Calculated properties

Within r2SCAN + SOC, electron carriers in CaSn2S3 (space group I4/mmm) (remark: The undoped crystal's own electrons and holes change the coefficient by 10 μV/K or more up to 10¹⁹ per cm³ at 600 K and up to 10¹⁹ at 900 K, and the second set's often at heavier doping and lower temperature too. Those values, of which some even have their sign reversed, hang on the gap, and on giving electrons and holes the same relaxation time. r2SCAN usually makes a gap too narrow. HSE06 gives these bands a gap of 0.47 eV) is found to have a Seebeck coefficient S at T = 600 K and doping concentration 1e+18 cm⁻³ of -18 uV/K, a Seebeck coefficient S at T = 600 K and doping concentration 1e+19 cm⁻³ of -299 uV/K, a Seebeck coefficient S at T = 600 K and doping concentration 1e+20 cm⁻³ of -151 uV/K and a Seebeck coefficient S at T = 600 K and doping concentration 1e+21 cm⁻³ of -56 uV/K.
Within r2SCAN + SOC, electron carriers in AgInGeTe4 (space group I-4) (remark: The undoped crystal's own electrons and holes change the coefficient by 10 μV/K or more up to 10¹⁹ per cm³ at 900 K, and the second set's often at heavier doping and lower temperature too. Those values hang on the gap, and on giving electrons and holes the same relaxation time. r2SCAN usually makes a gap too narrow. HSE06 gives these bands a gap of 1.10 eV) is found to have a Seebeck coefficient S at T = 300 K and doping concentration 1e+18 cm⁻³ of -437 uV/K, a Seebeck coefficient S at T = 300 K and doping concentration 1e+19 cm⁻³ of -248 uV/K, a Seebeck coefficient S at T = 300 K and doping concentration 1e+20 cm⁻³ of -120 uV/K and a Seebeck coefficient S at T = 300 K and doping concentration 1e+21 cm⁻³ of -51 uV/K.
Within HSE06 + SOC, electrons in Ag2Hf(PO4)2 (space group P-3) is found to have a peak thermoelectric power factor per relaxation time at 300 K of 3.1 ×10¹⁰ W/(m K² s), a peak thermoelectric power factor per relaxation time at 600 K of 8.5 ×10¹⁰ W/(m K² s) and a peak thermoelectric power factor per relaxation time at 900 K of 15 ×10¹⁰ W/(m K² s).
Within r2SCAN+U, Sr2CoWO6 (space group P21/c) is found to have an RMS atomic displacement (Sr, a axis, 298 K) of 0.086 angstrom, an rms vibrational amplitude of Sr in the b direction at 298 K of 0.090 angstrom, a u_rms of Sr along c at 298 K of 0.088 angstrom, an RMS atomic displacement (Co, a axis, 298 K) of 0.067 angstrom, an rms vibrational amplitude of Co in the b direction at 298 K of 0.068 angstrom and a u_rms of Co along c at 298 K of 0.070 angstrom.
BiRuO4 (space group P2_1/c) was studied in r2SCAN and PBEsol+U, where its highest polar longitudinal optical phonon frequency equals 711 cm^-1.
ZnAlON (space group Pmc21) was studied in r2SCAN, where its high-frequency dielectric constant equals 4.17, its ionic contribution to the dielectric constant equals 4.84, its refractive index n equals 2.04, its birefringence equals 0.077, its below-gap reflectance equals 0.117 and its optical polarizability equals 5.41 Å³ per formula unit.
Within r2SCAN + SOC, electron carriers in K4BeP2 (space group R-3m) is found to have a peak thermoelectric power factor per relaxation time at 300 K of 2.4 ×10¹⁰ W/(m K² s), a peak thermoelectric power factor per relaxation time at 600 K of 6.5 ×10¹⁰ W/(m K² s) and a peak thermoelectric power factor per relaxation time at 900 K of 13 ×10¹⁰ W/(m K² s).
Within r2SCAN, Sc2S3 (space group Pnma) (300 K) is found to have a cutoff frequency for 50% of the phonon heat transport of 69 cm^-1 and a cutoff frequency for 90% of the phonon heat transport of 277 cm^-1.
CdGaPS (space group R3m) was studied in r2SCAN, where its single-axis rms displacement u_rms (Cd, 0 K) equals 0.045 angstrom, its single-axis rms displacement u_rms (Ga, 0 K) equals 0.043 angstrom, its single-axis rms displacement u_rms (P, 0 K) equals 0.048 angstrom and its single-axis rms displacement u_rms (S, 0 K) equals 0.051 angstrom.
SrAgSF (space group P4/nmm) was studied in r2SCAN, where its high-frequency dielectric constant equals 4.69, its ionic contribution to the dielectric constant equals 16.6, its refractive index n equals 2.16, its birefringence equals 0.231, its below-gap reflectance equals 0.135 and its optical polarizability equals 9.92 Å³ per formula unit.
Within r2SCAN+rVV10, ordered MgTe0.8S0.2 (space group P3m1) (300 K) is found to have a median mean free path of heat-carrying phonons of 55 nm, a v_median of heat-carrying phonons of 1.7 km/s and a median lifetime of heat-carrying phonons of 29 ps.
Within r2SCAN + SOC, holes in AgBiO2 (space group P21/m) is found to have a Seebeck coefficient S at T = 600 K and doping concentration 1e+18 cm⁻³ of 740 uV/K, a Seebeck coefficient S at T = 600 K and doping concentration 1e+19 cm⁻³ of 542 uV/K, a Seebeck coefficient S at T = 600 K and doping concentration 1e+20 cm⁻³ of 346 uV/K and a Seebeck coefficient S at T = 600 K and doping concentration 1e+21 cm⁻³ of 167 uV/K.